First-principles data

compound & space group & functional & result \\
\hline
C4H4O6Pb & P2_12_12_1 & r²SCAN+rVV10 & m*_DOS (electrons) 2.6 m0; effective density of states for electrons at T = 300 K 1.1e+20 cm⁻³; energy separation to the next conduction band 0.03 eV; hole effective mass 3.8 m0; valence band DOS mass 6.7 m0; effective density of states in the valence band at 300 K 4.3e+20 cm⁻³ \\
BaLaBi2Se6 & P2_1/c & r²SCAN+rVV10 & m*_DOS (electrons) 1.3 m0; effective density of states for electrons at T = 300 K 3.7e+19 cm⁻³; energy separation to the next conduction band 0.00 eV; hole effective mass 0.67 m0; valence band DOS mass 1.8 m0; effective density of states in the valence band at 300 K 5.9e+19 cm⁻³ \\
V3O4F2 & C2/m & r²SCAN+U & m*_DOS (electrons) 4.4 m0; effective density of states for electrons at T = 300 K 2.3e+20 cm⁻³; energy of the next same-spin conduction band above the lowest conduction band 0.05 eV; exchange splitting between the conduction band minima of the two spin channels 0.43 eV; hole effective mass 2.4 m0; valence band DOS mass 3.4 m0 \\
CePmCl5 & P2_1/m & r²SCAN+U & m*_DOS (electrons) 11 m0; effective density of states for electrons at T = 300 K 9.7e+20 cm⁻³; energy of the next same-spin conduction band above the lowest conduction band 0.00 eV; exchange splitting between the conduction band minima of the two spin channels 0.17 eV; hole effective mass 6.2 m0; valence band DOS mass 6.3 m0 \\
C13H21ClO4 & P-1 & r²SCAN+rVV10 & m*_DOS (electrons) 8.3 m0; effective density of states for electrons at T = 300 K 6e+20 cm⁻³; energy separation to the next conduction band 0.00 eV; hole effective mass 15 m0; valence band DOS mass 10 m0; effective density of states in the valence band at 300 K 8e+20 cm⁻³ \\
Bi3AuS5 & C2/m & r²SCAN+rVV10 & m*_DOS (electrons) 0.35 m0; effective density of states for electrons at T = 300 K 5.2e+18 cm⁻³; energy separation to the next conduction band 0.26 eV; hole effective mass 0.34 m0; valence band DOS mass 0.30 m0; effective density of states in the valence band at 300 K 4e+18 cm⁻³ \\
Tl2PtBrCl3 & Amm2 & r²SCAN+rVV10 & m*_DOS (electrons) 0.84 m0; effective density of states for electrons at T = 300 K 1.9e+19 cm⁻³; energy separation to the next conduction band 2.13 eV; hole effective mass 0.62 m0; valence band DOS mass 0.60 m0; effective density of states in the valence band at 300 K 1.2e+19 cm⁻³ \\
Ca3Sn2O7 & Cmcm & r2SCAN & m*_DOS (electrons) 0.44 m0; effective density of states for electrons at T = 300 K 7.4e+18 cm⁻³; energy separation to the next conduction band 1.47 eV; hole effective mass 2.9 m0; valence band DOS mass 4.4 m0; effective density of states in the valence band at 300 K 2.3e+20 cm⁻³ \\